DFT results

- GaAl3P4 in P-43m, B incorporated on the P sublattice (B_P), an ordered alloy, in the growth that favours it most, with chemical potentials relative to the elements of -0.2 eV for B and -1.05 eV for P: r²SCAN with HSE06 band edges + a polaron self-interaction correction (remark: not checked against measurements) formation energy at the VBM for charge state -1 4.04 eV, ΔH_f (E_F = E_VBM + E_g/2) 2.88 eV
- TiSi in Pnma, Sb on Si's site: optB86b-vdW on r²SCAN geometries (remark: not checked against measurements) solution energy of Sb relative to bulk Sb and bulk Si 1.88 eV
- ZrSiO4 (zirconium silicate) in I41/amd, P-P pair (P_Si–P_Si), charge +1, spin 1/2, about Cs symmetry, nucleus: O with 1 Si at 1.61 Å and 2 Zr at 2.18 to 2.21 Å, 2.18 Å from the atom with the most spin: HSE06 (remark: this charge is never the stable one; the sign means little, as η is near 1) ¹⁷O NQCC 2.78 MHz, quadrupole asymmetry parameter 0.97
- amorphous ternary oxide containing gallium and zinc in a mole ratio of 2 to 1, Ga atom (with a share of the trapped electrons; neighbours O at 1.86, 1.87 and 1.92 Å; nearest metal Ga at 2.43 Å; 1.75 Å from the defect) at an O vacancy (charge 0; the missing O was bonded to 2 Ga and 1 Zn; nearest metals Ga at 1.4 Å, Ga at 1.7 Å, Zn at 2.3 Å, Ga at 3.1 Å and Ga at 3.1 Å): LAK on r²SCAN geometries (remark: such values missed their lab check; a learned potential made the glass) C_Q(⁷¹Ga) 12.2 MHz, η (EFG) 0.80
- Si dangling bond with three C neighbors and an added S atom near the polar 4H-SiC/SiO2 interface, 0.8 Å into the 4H-SiC from interface 1, the Si face, (0001), of 4H-SiC against SiO2: HSE06 (remark: one site in one model; the site was built around H, so may be tight; a lower structure may be missing; the passivant also bonds to other atoms; its depth differs with its charge; not checked against measurements) detachment energy of sulfur as a free atom, with the charge state staying at +1 1.66 eV, E_bind relative to an isolated S atom (Fermi energy at the 4H-SiC VBM, positive for exothermic binding) 1.66 eV
- gaseous Hf(OMe)4(PMe3), name: tetramethoxo(trimethylphosphine)hafnium: ωB97M-V//ωB97X-D3(BJ) P 3p contribution to the orbital from which the electron is removed in vertical ionisation 36 %, O 2p contribution to the orbital from which the electron is removed in vertical ionisation 30 %, H 1s contribution to the orbital from which the electron is removed in vertical ionisation 10 %, C 2p contribution to the orbital from which the electron is removed in vertical ionisation 9 %, P 3s contribution to the orbital from which the electron is removed in vertical ionisation 7 %, RMS radius of the orbital vacated by vertical ionization 2.4 angstrom
- reaction Al(Me-amd)(C2H5)2* → Al(Me-amd)(C2H5)* + C2H5* on Al-terminated NiAl(100), Me-amd: N,N'-dimethylacetamidinate: harmonic transition-state theory on optB88-vdW//rev-vdW-DF2 (remark: the same calculation in rev-vdW-DF2 missed its lab check on barriers; a bond is so stretched that an adsorbate may be little more than its pieces) log10 of the forward rate constant in s⁻¹ at 200 °C 7.4, log10 of the forward rate constant in s⁻¹ at 300 °C 8.3, log10 of the forward rate constant in s⁻¹ at 400 °C 9.0
- substrate-free HfO2 film with a thickness of 8 cation layers, cut parallel to the (101) plane of the polar Pca21 crystal, polar axis c, at -1.5% biaxial strain, bare: r²SCAN+rVV10 (remark: not checked against measurements; includes the effect of the field from its faces' net charge; it may have no barrier to the lower form; only metastable) half the slab's total excess 2D stress along the 4.94 Å lattice vector (tensile positive) -1.46 N/m, excess in-plane normal force per unit width per face perpendicular to the 4.94 Å cell edge (positive in tension) 5.25 N/m, per-face excess shear stress magnitude along the 4.94 Å cell vector 0.09 N/m
- Al2La in Fd-3m, antisite disorder, long-range order parameter 0.76, where 1 is ordered and 0 random: PBEsol (remark: from only two cells; the lattice partly rebuilt itself on relaxing) N(E_F) 0.62 states/(eV atom), total energy per atom referenced to the perfect lattice 0.148 eV per atom
- amorphous ternary oxide containing gallium and zinc in a mole ratio of 5 to 1, Ga atom (bonded to 4 O; 3.07 Å from the defect) at an O vacancy with one H 2.2 Å away (charge -1; as H on metal; the missing O was bonded to 2 Ga and 1 Zn; the metals nearest to the vacant site are Ga at 1.4 Å, Ga at 1.6 Å, Zn at 2.4 Å, Ga at 2.7 Å and Zn at 3.1 Å): r2SCAN (remark: not checked against measurements; a learned potential made the glass; metals trap two of the electrons; without the cell's charged background, about 0.2 eV higher per unit of positive charge; with the core hole its sign may differ) initial-state Ga 1s core-level binding energy shift relative to the Ga average in the defect-free film 0.27 eV, initial-state Ga 1s core-level binding energy shift relative to the same atom in the defect-free structure -0.10 eV
- Co(Me-amd)2 adsorbed on Co/Si-terminated CoSi2(110), Me-amd: N,N'-dimethylacetamidinate: optB88-vdW//rev-vdW-DF2 (remark: the same calculation in rev-vdW-DF2 missed its lab check on binding energies) adsorption Gibbs free energy ΔG_ads(T, p) at T = 200 °C and p = 10 Pa, harmonic approximation -1.44 eV, adsorption Gibbs free energy ΔG_ads(T, p) at T = 300 °C and p = 10 Pa, harmonic approximation -1.02 eV, adsorption Gibbs free energy ΔG_ads(T, p) at T = 400 °C and p = 10 Pa, harmonic approximation -0.60 eV
- the gas-phase ion-pair formation e⁻ + Se(NEt2)(OH) → Se(OH)⁻ + NEt2⁺ (rearranged) + e⁻: PBE0-D3(BJ)//ωB97X-D3(BJ) (remark: not checked against measurements) thermodynamic threshold energy at 0 K 5.65 eV
- CH3OH* dissociation to CH2OH* and H* on Mo/Si-terminated t-MoSi2(110): optB88-vdW//rev-vdW-DF2 (remark: not checked against measurements) ΔE_rxn (species adsorbed separately) 0.46 eV
- reaction AlI* → Al* + I* on Al/Rh-terminated RhAl(110) precovered with 7.9 P per nm², 1.01 nm² cell: harmonic transition-state theory on optB88-vdW//rev-vdW-DF2 (remark: the same calculation in rev-vdW-DF2 missed its lab check on clean surfaces' barriers; the layer has a lower arrangement that the search missed; the surface itself rearranges; counts from the reactant's rearranged layer; the search may have missed a lower arrangement of the layer) log10 of the reactive uptake coefficient per gas-surface collision at T = 300 °C 0.0
- amorphous multicomponent oxide with In, Ga and Zn cations in a mole ratio of 5:1:3, In atom (bonded to 6 O at 2.10 to 2.48 Å), defect-free, quenched sample 6: r2SCAN (remark: such values missed their lab check, which had only other elements; a learned potential made the glass) ¹¹⁵In quadrupolar coupling constant C_Q -127 MHz, η (EFG) 0.59
- gaseous NiF(iPr-amd), name: (N,N'-diisopropylacetamidinato)fluoronickel: ωB97M-V//ωB97X-D3(BJ) (remark: not checked against measurements; a ground state's spin is unsure) adiabatic ionisation energy 7.60 eV
- GaN (gallium nitride), Ge-Cd pair (Ge_Ga–Cd_Ga), charge +1, spin 1/2, about C1 symmetry, nucleus: Ga with 4 N at 1.92 to 1.97 Å, 1.94 Å from the atom with the most spin: r²SCAN on HSE06 geometries (remark: the isotropic part lacks core polarization; in a test radical the isotropic part was over 25% off the all-electron value) A_iso(⁶⁹Ga) -75.3 MHz, axial hyperfine coupling constant b of ⁶⁹Ga (with A∥ = a + 2b) 1.51 MHz
- CH3CH2I adsorbed on Mo(110) precovered with 1.1 PhMe per nm², 1.75 nm² cell: RPBE//rev-vdW-DF2 (remark: the same calculation in rev-vdW-DF2 missed its lab check on clean surfaces; the clean surface's cell may differ in width) adsorption energy penalty vs. the clean surface (positive = weaker binding) 0.15 eV
- reaction of Pt(CH3)2(CO)2 with HCOOH to form Pt(HCOO)(CH3)(CO)2 and CH4 in the gas phase: ωB97X-D3(BJ) Pt–O internuclear separation for the new bond in the first-listed product 2.02 angstrom, BO_Mayer(Pt–O) of the new bond in product 1 0.57, charge on Pt in the first product from Hirshfeld population analysis 0.35 e, r_H–C (new bond in product 2) 1.10 angstrom, Mayer bond order (MBO) of the newly formed H–C bond in the second product 1.00
- reaction Ru(dmpd)2* → Ru(CH3C(CH)CHC(CH2)CH3)(dmpd)* + H* on Ru(0001) precovered with 0.6 dmpd per nm², 1.59 nm² cell, dmpd: 2,4-dimethylpentadienyl: RPBE//rev-vdW-DF2 (remark: the reactant is unbound in this method, so this means little) barrier height from the adsorbed reactant to the transition state 0.31 eV
- cubic diamond (carbon), Sn-B pair (Sn_C–B_C), charge 0, spin 1/2, about C3v symmetry, nucleus: C with 3 C at 1.50 to 1.51 Å and 1 Sn at 1.89 Å, 3.16 Å from the atom with the most spin, mean of 3 alike: HSE06 smallest-magnitude principal value of the ¹³C hyperfine tensor 1.21 MHz, intermediate-magnitude principal value of the ¹³C hyperfine tensor 1.25 MHz, largest-magnitude principal component of the carbon-13 HFC tensor 13.0 MHz, part of the ¹³C hyperfine constant a_iso due to core-electron spin polarization -3.92 MHz
- the reaction cyclo[CH(SiCl2)CHCHCHCH]* → cyclo[CH(SiCl)CHCHCHCH]* + Cl* on Si/Ti-terminated Ti5Si3(0001): RPBE//rev-vdW-DF2 (remark: the program warned about an electronic state; the path may rise further; only an estimate, as no saddle converged; the top lies below the separated reactants or products) barrier height from the adsorbed reactant to the transition state -0.11 eV
- sinoite (disilicon dinitride oxide), Sc incorporated on the Si sublattice (Sc_Si), charge +1, spin 1, about C1 symmetry, nucleus: O with 2 Si at 1.61 to 1.64 Å, 2.64 Å from the atom with the most spin: HSE06 integrated p spin density inside the atomic PAW sphere 0.023 electrons
- O-decorated regular Ge-Ge bond near the Ge(001)/nitrided GeO2 interface, 1.1 Å into the Ge from interface 2: HSE06 (remark: one site in one model; its rebonding leaves an atom further out short of a bond) net magnetic moment (spin only) in charge state +2 0.00 μB, d(O–Ge), shortest bond of the O atom, q = +2 1.754 angstrom, IAO partial charge on O (charge state +2) -0.83 e